Computed values

Calculations on a Zr atom (in C6H20HfN3O3Zr; bonded to 3 O, and to 2 O of the surface) of the adsorbed product of the step Zr-O-H* + Hf(NMe2)4 → Zr-O-Hf(NMe2)3* + HNMe2 (earlier: ZrCl4 binds at O-H and loses Cl as HCl, then H2O replaces the grafted group's Cl with OH, releasing HCl (three times)) on OH-terminated α-cristobalite SiO<sub>2</sub>(101) bearing 4.9 single Si–OH groups per square nanometer (adsorbate coverage of 0.61 per nm²) with r2SCAN ΔSCF on r2SCAN+rVV10 geometries (remark: not checked against measurements; the product may have lower forms; less sure for a transition metal in a compound) yield an initial-state part of the Zr 3d5/2 shift (relative to Zr bonded to 4 Cl in gaseous ZrCl4) of -1.21 eV.

Calculations on a Zr atom (bonded to 4 Cl, and to 2 Si of the surface) of intact adsorbed ZrCl4 on clean Si(100)-p(2×2) with buckled dimers (adsorbate coverage of 0.85 per nm²) with r2SCAN ΔSCF on r2SCAN+rVV10 geometries (remark: not checked against measurements; partly dissociated, with a bond stretched by over 18%; at best metastable, as a reacted form is lower; less sure for a transition metal in a compound) yield an initial-state part of the Zr 3d5/2 shift (relative to Zr bonded to 4 Cl in gaseous ZrCl4) of -0.65 eV.